compound	symmetry	system	method	result
Mo$_3$CoNi$_2$Si$_3$(100) surface	Imm2, No. 44	3.7-Å-thick slab	r2SCAN+rVV10	N(E) within ~0.2 eV of E$_F$ 0.793 states/eV per atom
Hf$_2$Pt$_2$InSb(110) surface	I$\bar{4}$2d, No. 122	4.5-Å-thick slab	DFT-PBEsol	valence band maximum below the vacuum level 4.17 eV